Crystal, Space group, Case, Method, Result
MgZrO3, R-3, (0001) surface, the study of adsorption in HSE06+D4 (starting from r2SCAN's structures), energy of adsorption of fluorine from D4-corrected HSE06 1.941 eV
Ge3Y5 (10-12), P63/mcm, -, r2SCAN, surface formation energy 1.16 J/m²
AlBaGeH, P3m1, -, r2SCAN, shear modulus μ 41 GPa; Young's modulus 96 GPa
GeNi6Sc2 (001), C2/m, spin polarization neglected, r2SCAN, surface formation energy 1.78 J/m²
MnIr2, Cmcm, -, r2SCAN, B_0 243 GPa
Ta6S, P-1, -, r2SCAN+rVV10, B_0 211 GPa
α-trizinc divanadate, -, "ion: Cu, by: interstitial, directions: 1", "a search for hops corrected in HSE06 (with a learned potential, which alone relaxed some or all structures)", HSE06 migration barrier of interstitial Cu along the lowest-energy path 0.75 eV
AgCSO3F3, R-3, -, r2SCAN+rVV10, energy cost of exfoliation per unit area (ΔE_exf) 9.3 meV/Å²